Calculated properties

GaAs(110), with one OH on each top Ga and one H on each top As, recoil ejection of Ga(OH) from the surface, kick along the outward normal to the group Ga(OH) as a whole, which has 3 Ga-As bonds to the surface and whose Ga lies 1.94 Å below the highest atom, 1.35 nm² cell at 0 K, one trajectory after a recoil of 6.641 eV; r²SCAN molecular dynamics (remark: may be off, as the trajectory didn't conserve energy well); kinetic energy of the Ga(OH) centre-of-mass motion normal to the surface after 13.3 fs: 6.07 eV; kinetic energy of the Ga(OH) centre-of-mass motion normal to the surface after 28.3 fs: 4.90 eV; kinetic energy of the Ga(OH) centre-of-mass motion normal to the surface after 44.8 fs: 3.66 eV; kinetic energy of the Ga(OH) centre-of-mass motion normal to the surface after 62.8 fs: 2.58 eV; kinetic energy of the Ga(OH) centre-of-mass motion normal to the surface after 86.8 fs: 1.56 eV; kinetic energy of the Ga(OH) centre-of-mass motion normal to the surface after 118.3 fs: 0.73 eV